formula & space group & theory & density of states within about 0.2 eV of the Fermi level [states/eV per atom] \\
\hline
SrPtSn$_3$ & #107 & LAK & 0.307 \\
BaCu$_2$Ge & #194 & LDA & 0.411 \\